H3AsO3 (R-3) by G0W0 from r²SCAN, before the exciton → computed fundamental gap from G0W0 without electron–hole interaction 7.01 eV